{"compound": "B4HfNbRh4", "space_group": "P1", "method": "r2SCAN meta-GGA", "shear elastic modulus [GPa]": 121, "Young's modulus of elasticity [GPa]": 314}
{"compound": "KN5Re2", "space_group": "P31m", "system": "non-spin-polarized", "method": "r2SCAN+rVV10", "shear elastic modulus [GPa]": 20.7, "Young's modulus of elasticity [GPa]": 46.2}
{"compound": "Rh3PdSi4", "space_group": "R3", "system": "no spin", "method": "r2SCAN meta-GGA", "shear elastic modulus [GPa]": 81, "Young's modulus of elasticity [GPa]": 217}
{"compound": "corundum-type vanadium sesquioxide", "space_group": "R-3c", "method": "DFT (PBE)", "shear elastic modulus [GPa]": 95, "Young's modulus of elasticity [GPa]": 248, "expt.": "shear modulus = 81.2 GPa (α-Al2O3 type (trigonal), single crystal, 298 K, Hill average, ultrasonic pulse)"}
{"compound": "FeMnPt2", "space_group": "P4/mmm", "method": "r2SCAN meta-GGA", "shear elastic modulus [GPa]": 88, "Young's modulus of elasticity [GPa]": 229}
{"compound": "F6PtRh", "space_group": "P-1", "method": "r2SCAN meta-GGA", "shear elastic modulus [GPa]": 26, "Young's modulus of elasticity [GPa]": 68}
{"compound": "GdRu3Si2", "space_group": "P6/mmm", "method": "r2SCAN meta-GGA", "shear elastic modulus [GPa]": 89, "Young's modulus of elasticity [GPa]": 231}
{"compound": "BiCa6O2Pb", "space_group": "Fm-3m", "method": "r2SCAN meta-GGA", "shear elastic modulus [GPa]": 38.2, "Young's modulus of elasticity [GPa]": 94}
{"compound": "ThCr2Si2-type SrCo2Si2", "space_group": "I4/mmm", "method": "r2SCAN meta-GGA", "shear elastic modulus [GPa]": 67, "Young's modulus of elasticity [GPa]": 159}
{"compound": "boron oxide", "space_group": "R-3c", "method": "r2SCAN+rVV10", "shear elastic modulus [GPa]": 39.8, "Young's modulus of elasticity [GPa]": 97.1, "expt.": "B2O3 (amorphous, glass): shear modulus = 6.55 GPa (298 K), Young's modulus = 17.4 GPa (ultrasonic)"}
{"compound": "NbFeB", "space_group": "P-62m", "method": "DFT (PBE)", "shear elastic modulus [GPa]": 162.3, "Young's modulus of elasticity [GPa]": 403}
{"compound": "As2RbTa", "space_group": "R-3m", "method": "r2SCAN meta-GGA", "shear elastic modulus [GPa]": 31, "Young's modulus of elasticity [GPa]": 79}
{"compound": "AuMgSb", "space_group": "F-43m", "method": "r2SCAN meta-GGA", "shear elastic modulus [GPa]": 28, "Young's modulus of elasticity [GPa]": 76}
{"compound": "kagome Bi5CsTi3", "method": "r2SCAN meta-GGA", "shear elastic modulus [GPa]": 15, "Young's modulus of elasticity [GPa]": 38}
{"compound": "Na2(OH)Br", "space_group": "P21/m", "method": "DFT (PBE)", "shear elastic modulus [GPa]": 4, "Young's modulus of elasticity [GPa]": 12}
{"compound": "Be4Cu3Y2", "space_group": "R-3m", "method": "DFT (PBE)", "shear elastic modulus [GPa]": 38, "Young's modulus of elasticity [GPa]": 100}
{"compound": "Mo3Si8V", "space_group": "P4/mmm", "method": "r2SCAN meta-GGA", "shear elastic modulus [GPa]": 171, "Young's modulus of elasticity [GPa]": 403}
{"compound": "CClNPbS", "space_group": "Pnma", "method": "r2SCAN+rVV10", "shear elastic modulus [GPa]": 16, "Young's modulus of elasticity [GPa]": 42}
{"compound": "Th2OsSi3", "space_group": "P6/mmm", "method": "r2SCAN meta-GGA", "shear elastic modulus [GPa]": 77, "Young's modulus of elasticity [GPa]": 194}
{"compound": "C4Lu3Mn", "space_group": "Immm", "method": "r2SCAN meta-GGA", "shear elastic modulus [GPa]": 116.9, "Young's modulus of elasticity [GPa]": 278}
{"compound": "As2NiO6", "space_group": "P-31m", "method": "r2SCAN+U", "shear elastic modulus [GPa]": 96, "Young's modulus of elasticity [GPa]": 244}
{"compound": "O3Rb2S2V2", "space_group": "C2/m", "method": "r2SCAN+rVV10", "shear elastic modulus [GPa]": 28, "Young's modulus of elasticity [GPa]": 72}
{"compound": "Pd3Cu4Be8", "space_group": "I4/mmm", "method": "r2SCAN meta-GGA", "shear elastic modulus [GPa]": 70, "Young's modulus of elasticity [GPa]": 183}
{"compound": "N2NbSc", "space_group": "P63/mmc", "method": "DFT (PBE)", "shear elastic modulus [GPa]": 189.6, "Young's modulus of elasticity [GPa]": 458}
{"compound": "CuGa2GdNiZn", "space_group": "Cmcm", "method": "r2SCAN+rVV10", "shear elastic modulus [GPa]": 38, "Young's modulus of elasticity [GPa]": 102}
{"compound": "CeFe2P2", "space_group": "I4/mmm", "method": "r2SCAN meta-GGA", "shear elastic modulus [GPa]": 87.5, "Young's modulus of elasticity [GPa]": 198}
{"compound": "cobalt dioxide", "space_group": "Pa-3", "method": "r2SCAN meta-GGA", "shear elastic modulus [GPa]": 183, "Young's modulus of elasticity [GPa]": 456}
{"compound": "Ge2MgO6Pb", "space_group": "C2/m", "method": "r2SCAN+rVV10", "shear elastic modulus [GPa]": 61, "Young's modulus of elasticity [GPa]": 155}
{"compound": "BSeTiY", "space_group": "P63mc", "method": "DFT (PBE)", "shear elastic modulus [GPa]": 64, "Young's modulus of elasticity [GPa]": 158}
{"compound": "CoAsS", "space_group": "Pmn21", "method": "r2SCAN meta-GGA", "shear elastic modulus [GPa]": 110.2, "Young's modulus of elasticity [GPa]": 263}
{"compound": "Gd2RhTl8", "space_group": "P4/mmm", "method": "r2SCAN meta-GGA", "shear elastic modulus [GPa]": 23.6, "Young's modulus of elasticity [GPa]": 62}
{"compound": "B4UW", "space_group": "Cmmm", "method": "r2SCAN meta-GGA", "shear elastic modulus [GPa]": 205, "Young's modulus of elasticity [GPa]": 479}